PBE0 predicts that Li2Ca(O2)2 [Pnnm] has a band gap by PBE0 of 4.74 eV.